When SnVBr4 (P2/m) is calculated with r²SCAN+U+rVV10, the Bader volume averaged over Sn sites is 23.4 Å^3, the Bader volume averaged over V sites is 12.7 Å^3 and the Bader volume averaged over Br sites is 35.3 Å^3. We ran r²SCAN+rVV10 on triclinic C16H12N2NiO8S4 (P-1, #2) and found that its Bader volume averaged over N sites is 13.1 Å^3, its Bader volume averaged over H sites is 4.4 Å^3, its Bader volume averaged over Ni sites is 13.3 Å^3, its Bader volume averaged over C sites is 8.7 Å^3, its Bader volume averaged over O sites is 16.7 Å^3 and its Bader volume averaged over S sites is 26.4 Å^3. When triclinic C12H8AgN3O5 (P-1, #2) is calculated with r²SCAN+rVV10, the Bader volume averaged over Ag sites is 19.4 Å^3, the Bader volume averaged over C sites is 9.1 Å^3, the Bader volume averaged over O sites is 14.5 Å^3, the Bader volume averaged over N sites is 11.3 Å^3 and the Bader volume averaged over H sites is 5.1 Å^3. When monoclinic La2Pt2Al (C2/c, #15) is calculated with r2SCAN, the Bader volume averaged over La sites is 22.4 Å^3, the Bader volume averaged over Pt sites is 27.8 Å^3 and the Bader volume averaged over Al sites is 14.9 Å^3. We ran r2SCAN on trigonal Nb10Ge6C (P-31m, #162) and found that its Bader volume averaged over Nb sites is 14.8 Å^3, its Bader volume averaged over Ge sites is 18.5 Å^3 and its Bader volume averaged over C sites is 11.6 Å^3. When monoclinic PdPtAl2 (P21, #4) is calculated with r2SCAN, the Bader volume averaged over Pd sites is 21.0 Å^3, the Bader volume averaged over Pt sites is 25.5 Å^3 and the Bader volume averaged over Al sites is 5.7 Å^3. When rhombohedral Y8SiAs3Te4 (R-3m, #166) is calculated with r²SCAN+rVV10, the Bader volume averaged over Y sites is 16.3 Å^3, the Bader volume averaged over Si sites is 34.9 Å^3, the Bader volume averaged over As sites is 34.2 Å^3 and the Bader volume averaged over Te sites is 40.0 Å^3. We ran r²SCAN+rVV10 on monoclinic SiSe2 (P21/c, #14) and found that its Bader volume averaged over Si sites is 8.4 Å^3 and its Bader volume averaged over Se sites is 36.4 Å^3. We ran r2SCAN on tetragonal Ti2Cu (I4/mmm, #139) and found that its Bader volume averaged over Ti sites is 13.1 Å^3 and its Bader volume averaged over Cu sites is 18.1 Å^3. We ran r²SCAN+U on monoclinic CdIn2NpCl8 (P2/m, #10) and found that its Bader volume averaged over Cd sites is 17.6 Å^3, its Bader volume averaged over In sites is 31.0 Å^3, its Bader volume averaged over Np sites is 18.6 Å^3 and its Bader volume averaged over Cl sites is 34.2 Å^3. We ran r2SCAN on tetragonal TiPt9Al2 (P4/mmm, #123) and found that its Bader volume averaged over Ti sites is 8.6 Å^3, its Bader volume averaged over Pt sites is 17.6 Å^3 and its Bader volume averaged over Al sites is 5.3 Å^3. We ran r2SCAN on orthorhombic LaY2Ru (Cmcm, #63) and found that its Bader volume averaged over La sites is 30.8 Å^3, its Bader volume averaged over Y sites is 24.5 Å^3 and its Bader volume averaged over Ru sites is 35.0 Å^3.